Formula; Space group; Case; Theory; Remark; Result
MgO; Fm-3m; interstitial Al, charge +1, no free-carrier scattering, 1e20 defects/cm³; HSE06 (partly with r2SCAN force constants) + T-matrix and Boltzmann transport; "the same calculation in r2SCAN missed its lab check on dopants that give free carriers; the defect's scattering is probably a little low"; LTC at 300 K with the defect modelled as massless and altering only the interatomic force constants 30.3 W/(m·K)
alpha-Ga₂O₃; #167; Mn_Ga center, charge +1, 3 unpaired electrons, no free-carrier scattering, 1e20 defects/cm³; r2SCAN + T-matrix and Boltzmann transport; "this method missed its lab check on dopants that give free carriers; the defect's scattering is probably a little low; leaves out scattering by the defect's spin or reorientation"; "κ_L (⊥ c, 300 K) 15.5 W/(m·K); lattice thermal conductivity along the c axis at 300 K 16.4 W/(m·K)"
4H-SiC; P63mc; Mn on Si's site, 4H polytype, quasi-cubic (k) Si site, charge -1, 4 unpaired electrons, no free-carrier scattering, averaged over directions; PBEsol (partly with r2SCAN force constants) + T-matrix and Boltzmann transport; "the same calculation in r2SCAN missed its lab check on dopants that give free carriers; the defect's scattering is probably a little low; leaves out scattering by the defect's spin or reorientation; rough, as it's largely extrapolated to long waves; rough, as its electronic state depends on the k-points; rough, as an atom is too loosely held to be harmonic; sensitive to a small gap between the defect's levels"; lattice thermal conductivity κ_L (300 K, 1e21 defects/cm³) 17.0 W/(m·K)
tetragonal rutile SnO₂; -; C_O center, charge -1, 1 unpaired electron, no free-carrier scattering, 1e20 defects/cm³, averaged over directions; r2SCAN + T-matrix and Boltzmann transport; "this method missed its lab check on dopants that give free carriers; the defect's scattering is probably a little low; leaves out scattering by the defect's spin or reorientation"; "κ_lat at 300 K with boundary scattering (L = 20 nm) 11.2 W/(m·K); κ_lat at 300 K with boundary scattering (L = 100 nm) 21.4 W/(m·K); κ_lat at 300 K with boundary scattering (L = 1000 nm) 33.9 W/(m·K)"